{"compound": "PtTeCl₂", "space_group": "P-1", "system": "2D sheet, 1 layer", "method": "rev-vdW-DF2", "average electron effective mass [mₑ]": 0.84}
{"compound": "Ca₂MgAsSb", "space_group": "Cmc2₁", "method": "AK13", "average electron effective mass [mₑ]": 0.42}
{"compound": "YScAl2N4", "space_group": "R3m", "method": "r2SCAN+SOC", "average electron effective mass [mₑ]": 0.35}
{"compound": "CrGe₂F₆", "space_group": "P-1", "method": "rVV10", "average electron effective mass [mₑ]": 1.08}
{"compound": "YBiO₄", "space_group": "C2/c", "method": "r2SCAN+D3(BJ)", "average electron effective mass [mₑ]": 0.36}
{"compound": "Na₆H₂Cl₃F", "space_group": "Cm", "method": "r2SCAN", "average electron effective mass [mₑ]": 0.51}
{"compound": "NaLiMgZrSe₄", "space_group": "P2/m", "method": "TM", "average electron effective mass [mₑ]": 0.43}
{"compound": "BeCdGe₂As₄", "space_group": "I-4", "method": "LMBJ", "average electron effective mass [mₑ]": 0.24}
{"compound": "Sn₄GeS₅Se₅", "space_group": "Cm", "method": "r2SCAN+D3(BJ)", "average electron effective mass [mₑ]": 0.43}
{"compound": "Zn₂Lu₂AlGaSe₂Te₆", "space_group": "P1", "method": "PBEsol", "average electron effective mass [mₑ]": 0.35}
{"compound": "Sr₂CaGa₂P₄", "space_group": "P1", "method": "r2SCAN+D3(BJ)", "average electron effective mass [mₑ]": 0.42}
{"compound": "Cs2Se3", "space_group": "Cmc21", "method": "PBEsol", "average electron effective mass [mₑ]": 0.49}
{"compound": "Cs2OsO2Cl4", "space_group": "I4/mmm", "method": "r2SCAN+rVV10", "average electron effective mass [mₑ]": 4.97}
{"compound": "LaScO3", "space_group": "P21/m", "method": "PBEsol", "average electron effective mass [mₑ]": 0.74}
{"compound": "BaS₂O", "space_group": "Aea2", "method": "r2SCAN", "remark": "doubtful: two programs disagree under PBEsol", "average electron effective mass [mₑ]": 0.90}
{"compound": "PoHgSe₂", "space_group": "C2/m", "system": "2D sheet, 3 layers", "method": "revTPSS", "average electron effective mass [mₑ]": 0.32}
{"compound": "SrGeN₂", "space_group": "I-42d", "method": "vdW-DF-cx", "average electron effective mass [mₑ]": 0.28}
{"compound": "K2TeI3Br", "space_group": "Fmm2", "method": "r2SCAN", "average electron effective mass [mₑ]": 0.49}
{"compound": "RhSbSe₄", "space_group": "C2/m", "method": "N12", "average electron effective mass [mₑ]": 2.22}
{"compound": "Sb₄SiSe₇S", "space_group": "R3m", "method": "MS2", "remark": "doubtful", "average electron effective mass [mₑ]": 0.24}
{"compound": "Al₃Ga₂N₃As₂", "space_group": "C2", "method": "PBEsol", "average electron effective mass [mₑ]": 0.13}
{"compound": "AgZnInTe₃", "space_group": "Cm", "method": "r2SCAN", "average electron effective mass [mₑ]": 0.08}
{"compound": "Li2AgAsSe4", "space_group": "I-42m", "method": "PBEsol", "average electron effective mass [mₑ]": 0.31}
{"compound": "Cu₂AgTaSSe₃", "space_group": "Cm", "method": "PBEsol", "average electron effective mass [mₑ]": 1.00}